Calculated properties

Q: What does DFT-HSE06 give for Mg4SeTe3 [#65]?
A: The calculated band gap is 0.91 eV.

Task: estimate the DFT-HSE06 result for InAlSTe [Pm] (+1% biaxial strain in the (001) plane).
Answer: calculated band gap 1.46 eV

Task: estimate the PET-OMAD-S (machine-learned potential) result for TiGe [#194].
Answer: volume 17.4 Å³/atom

Q: What does DFT-PBEsol give for TiPdSi [#216] (remark: without LO-TO splitting)?
A: The top optical phonon is 293 cm-1.

Task: estimate the DFT-r2SCAN result for BeCdZnTe2Se [#5].
Answer: volume 26.5 Å³/atom

Task: estimate the DFT-r2SCAN result for Cs2Y2MgZnSe6 [#38] (remark: without LO-TO splitting).
Answer: top optical phonon 343 cm-1

Q: What does vdW-DF-cx give for TiHf3SSe7 [#156]?
A: The energy of formation is -1.40 eV/atom.

Task: estimate the DFT-PBEsol result for Al8PAs6Sb [R3m].
Answer: elastic constant C13 37.39 GPa, elastic constant C33 138.8 GPa, elastic constant C44 33.49 GPa, Poisson's ratio (Hill average) 0.270, Vickers hardness (empirical estimate) 5.793 GPa and longitudinal speed of sound in a polycrystal 5.775 km/s

Task: estimate the DFT-PBEsol result for Sr2LuFeO6 [#225] (remark: not the ground state).
Answer: net moment 0.30 μB/atom

Q: What does r2SCAN+D3(BJ) give for beta-aluminum titanate [#63]?
A: The volume is 10.1 Å³/atom.

Q: What does r2SCAN+rVV10 give for Zn7S2Se3Te2 [R3m]?
A: The hole mass (harmonic mean over directions) is 0.307 m_e.

Q: What does MS-PBEl give for Y2CuIn [#225]?
A: The density of states within about 0.2 eV of the Fermi level is 0.689 states/eV per atom and the mean Fermi velocity is 3.007 10⁵ m/s.